Q: What does PBEsol give for YSc<sub>2</sub>InN<sub>4</sub> in I-4m2, no. 119?
A: The a is 4.628 Å, the c-axis lattice parameter is 9.241 Å, the ρ is 5.867 g/cm^3, the nearest-neighbor distance averaged over all atoms is 2.241 Å, the shortest Y–X distance (X in the first shell) is 2.317 Å and the longest center-to-vertex distance in the Y coordination polyhedron is 2.389 Å.

Task: estimate the PET-OMat-S (machine-learned potential) result for TaNbP<sub>2</sub> in Imm2, no. 44.
Answer: atomic volume 16.1 Å3/atom